Calculated properties

When KAg5F6 (C2/m) is calculated with r²SCAN, the electrons per atom (filled shells, K 3p) is 6.0, the band centre from the valence band top (filled shells, K 3p) is -11.80 eV, the electrons per atom (filled shells, Ag 4d) is 9.9, the band centre from the valence band top (filled shells, Ag 4d) is -1.45 eV, the electrons per atom (filled shells, F 2p) is 5.7 and the band centre from the valence band top (filled shells, F 2p) is -3.84 eV. When Ir3Te4S2 (No. 12) is calculated with r²SCAN, the field gradient Vzz (S) is -9.41 ×10²¹ V/m², the field gradient's asymmetry (S) is 0.67, the quadrupole coupling size (S) is 15.8 MHz and the highest NQR line (S) is 8.46 MHz. We ran r²SCAN+U on MgAlVO4 (No. 74) and found that its quadrupole coupling size (Al) is 1.14 MHz, its highest NQR line (Al) is 0.326 MHz, its field gradient Vzz (V) is -7.05 ×10²¹ V/m², its field gradient's asymmetry (V) is 0.45, its quadrupole coupling size (V) is 8.86 MHz and its highest NQR line (V) is 1.86 MHz. When Sc6MgPd5 (No. 71) is calculated with r²SCAN, the mean Bader basin volume (Sc) is 11.6 Å³, the mean Bader basin volume (Mg) is 8.0 Å³ and the mean Bader basin volume (Pd) is 28.8 Å³. When C12H10Br2 (No. 15) is calculated with r²SCAN, the r2SCAN gap without the coupling is 3.03 eV. We ran r²SCAN+rVV10 on C10H11NO3S (No. 2) and found that its elastic constant (C44) is 8.2 GPa, its elastic constant (C55) is 4.9 GPa, its elastic constant (C66) is 6.4 GPa, its elastic constant (C14) is -0.4 GPa, its elastic constant (C15) is 0.0 GPa and its elastic constant (C16) is 0.1 GPa. When Sr3CaAu6Sn4 (R-3m) is calculated with r²SCAN, the electrons per atom (filled shells, Au 5d) is 9.8, the band centre from the Fermi level (filled shells, Au 5d) is -4.52 eV, the electrons per atom (filled shells, Sn 5s) is 1.7, the band centre from the Fermi level (filled shells, Sn 5s) is -7.25 eV, the electrons per atom (filled shells, Sn 5p) is 3.4 and the band centre from the Fermi level (filled shells, Sn 5p) is -2.49 eV. When half-Heusler TiIrAs is calculated with r²SCAN, the shear modulus is 69.8 GPa, the Young's modulus is 186 GPa, the Poisson ratio is 0.33, the density is 10.2 g/cm³, the hydrostatic bulk modulus is 185 GPa and the universal anisotropy index is 0.29.